Sn4Pd3NiZr4 (space group P-43m, #215) by r²SCAN => longitudinal speed of sound in a polycrystal 5.182 km/s, transverse speed of sound in a polycrystal 2.852 km/s, elastic Debye temperature 343.9 K